The reaction MoO2Cl2 → MoO2Cl* + Cl* at a full inhibitor layer of butanethiol (bound by BuSH → C4H9S* + ½ H2; 6.1 per nm²) on clean (110) facet of W (1.48 nm² cell) was studied in r2SCAN+rVV10 (remark: the inhibitors move aside, over an unknown barrier), where its Bader charge of the reacting Mo atom at the transition state equals 1.53 e and its Bader charge of the reacting Cl atom at the transition state equals -0.64 e.

The reaction MoO2Br* + H2 → MoHOBr(OH)* on amorphous Al2O3 surface of 7.2 OH/nm² carrying the O-MoO2Br* product of the MoO2Br2 step O-H* + MoO2Br2 → O-MoO2Br* + HBr (1.11 nm² cell) was studied in r2SCAN+rVV10 (remark: one patch of a glass that a learned potential made; the slab has a lower form), where its Bader charge of the reacting Mo atom at the transition state equals 2.52 e and its Bader charge of the reacting O atom at the transition state equals -0.99 e.

The reaction MoO2(acac)* + H2 → MoHO2* + Hacac on amorphous Si3N4 with 4.3 NH2 and 4.3 NH per nm², carrying the product of N-H* + MoO2(acac)2 → N-MoO2(acac)* + Hacac (2.33 nm² cell) was studied in r2SCAN+rVV10 (remark: one patch of a glass that a learned potential made; the precursor's own reaction is doubtful; the reference surface relaxed to a lower form; the slab has a lower form), where its Bader charge of the reacting Mo atom at the transition state equals 2.55 e.

Within r2SCAN+rVV10, the reaction MoOCl3* + H2 → MoHCl3(OH)* on disordered RuO2 layer on Ru(0001), with 3.8 OH per nm² (a model of ruthenium's native oxide), carrying the product of O-H* + MoOCl4 → O-MoOCl3* + HCl (1.57 nm² cell) (remark: one patch of a glass that a learned potential made) is found to have a Bader charge of the reacting Mo atom at the transition state of 2.23 e and a Bader charge of the reacting O atom at the transition state of -1.07 e.

The reaction CoCp2 → C10H9Co* + H* (by C-H scission; CoCp2 = bis(cyclopentadienyl)cobalt) on bare Mo(110) (1.12 nm² cell) was studied in r2SCAN+rVV10 (remark: crowded by its periodic images), where its Bader charge of the reacting Mo atom at the transition state equals 0.31 e, its Bader charge of the reacting C atom at the transition state equals -0.40 e and its Bader charge of the reacting H atom at the transition state equals -0.17 e.

Within r2SCAN+rVV10, the reaction Mo(CO)2(NO)* + H2 → Mo(CO)(NO)(H2)* + CO on TiN(111), with a full layer of O in the places of the next N, and H on one O in three, carrying the product of O-H* + Mo(MeCp)(CO)2(NO) → O-Mo(CO)2(NO)* + MeCpH (0.93 nm² cell) is found to have a Bader charge of the reacting Mo atom at the transition state of 1.70 e and a Bader charge of the reacting C atom at the transition state of 1.18 e.

The reaction Mo(NtBu)2(NMe2)* + H2 → MoH(NtBu)2* + HNMe2 on amorphous Ta2O5 substrate (OH density 4.7/nm²) after the Mo(NtBu)2(NMe2)2 precursor chemisorbs on O-H* and loses one amido ligand as dimethylamine to leave O-Mo(NtBu)2(NMe2)* (1.27 nm² cell) was studied in r2SCAN+rVV10 (remark: one patch of a glass that a learned potential made; the reference surface relaxed to a lower form; the slab has a lower form), where its Bader charge of the reacting Mo atom at the transition state equals 2.28 e and its Bader charge of the reacting N atom at the transition state equals -1.19 e.

The reaction Mo(cht)(CO)2* + H2 → Mo(cht)(CO)(H2)* + CO (with further changes of bonds) on amorphous HfO2 with 6.7 OH/nm² after Mo(cht)(CO)3 → Mo(cht)(CO)2* + CO (1.19 nm² cell) was studied in r2SCAN+rVV10 (remark: one patch of a glass that a learned potential made; the precursor's own reaction is doubtful; the reference surface relaxed to a lower form; the surface rearranged as it relaxed), where its Bader charge of the reacting Mo atom at the transition state equals 1.30 e and its Bader charge of the reacting C atom at the transition state equals 1.16 e.

Within r2SCAN+rVV10, the reaction MoO2Cl* + H2 → MoHO2* + HCl on wurtzite CoO(0001) with 5.7 bridging OH per nm² (a model of cobalt's native oxide), carrying the product of MoO2Cl2 → MoO2Cl* + Cl* (1.40 nm² cell) is found to have a Bader charge of the reacting Mo atom at the transition state of 2.51 e and a Bader charge of the reacting Cl atom at the transition state of -0.53 e.

The reaction Hf(NMe2)4 → C8H23HfN4* + H* (by C-H scission, on the surface's metal atoms; Hf(NMe2)4 = tetrakis(dimethylamido)hafnium) on bare β-Mo2N(001) (1.44 nm² cell) was studied in r2SCAN+rVV10 (remark: r2SCAN+rVV10's magnetism here may be an artefact; the slab has a lower form), where its Bader charge of the reacting Mo atom at the transition state equals 1.03 e, its Bader charge of the reacting C atom at the transition state equals 0.16 e and its Bader charge of the reacting H atom at the transition state equals -0.18 e.

The reaction Mo(C6H6)* + H2 → Mo(H2)* + C6H6 (with the co-reactant's H-H bond parted) on a-TiO2 (4.1 OH nm⁻²) with adsorbed Mo(C6H6) formed from Mo(C6H6)2 by release of C6H6 (1.46 nm² cell) was studied in r2SCAN+rVV10 (remark: one patch of a glass that a learned potential made; the precursor's own reaction is doubtful), where its Bader charge of the reacting Mo atom at the transition state equals 1.51 e.

The reaction Mo(NMe2)3* + H2 → MoH(NMe2)2* + HNMe2 on amorphous MoO3 with 4.1 OH per nm² (a model of molybdenum's native oxide), carrying the product of O-H* + Mo(NMe2)4 → O-Mo(NMe2)3* + HNMe2 (1.46 nm² cell) was studied in r2SCAN+rVV10 (remark: its electronic state is in doubt; one patch of a glass that a learned potential made; the precursor's own reaction is doubtful), where its Bader charge of the reacting Mo atom at the transition state equals 2.24 e and its Bader charge of the reacting N atom at the transition state equals -1.14 e.

Within r2SCAN+rVV10, the reaction MoO2(acac)* + H2 → MoHO(OH)(acac)* on Cu2O(100) with 5.6 bridging OH per nm² (a model of copper's native oxide), carrying the product of O-H* + MoO2(acac)2 → O-MoO2(acac)* + Hacac (1.43 nm² cell) (remark: the precursor's own reaction is doubtful) is found to have a Bader charge of the reacting Mo atom at the transition state of 2.60 e and a Bader charge of the reacting O atom at the transition state of -0.98 e.

Within r2SCAN+rVV10, the reaction MoCl5 → MoCl4* + Cl* at a full inhibitor layer of butanethiol (bound by BuSH → C4H9S* + ½ H2; 5.4 per nm²) on clean (111) facet of Pt (1.67 nm² cell) (remark: an unconfirmed saddle; includes a rearrangement of the surface; the inhibitors move aside, over an unknown barrier) is found to have a Bader charge of the reacting Mo atom at the transition state of 1.70 e and a Bader charge of the reacting Cl atom at the transition state of -0.47 e.

The reaction MoO2Cl2 → MoOCl2* + O* at a full inhibitor layer of butylphosphonic acid (bound by BuPO3H2 → PC4H10O3* + ½ H2; 5.4 per nm²) on clean (0001) facet of Co (1.47 nm² cell) was studied in r2SCAN+rVV10 (remark: an unconfirmed saddle; the inhibitors move aside, over an unknown barrier), where its Bader charge of the reacting Mo atom at the transition state equals 1.97 e and its Bader charge of the reacting O atom at the transition state equals -1.09 e.

The reaction MoOF3* + H2 → MoHF3(OH)* on AlN(0001) with θ(NH2) = 0.75 and θ(NH3) = 0.25 on top-layer Al, holding the chemisorbed fragment from N-H* + MoOF4 → N-MoOF3* + HF (1.00 nm² cell) was studied in r2SCAN+rVV10 (remark: the polar slab has an unscreened field; the precursor's own reaction is doubtful; the reference surface relaxed to a lower form), where its Bader charge of the reacting Mo atom at the transition state equals 2.72 e and its Bader charge of the reacting O atom at the transition state equals -1.08 e.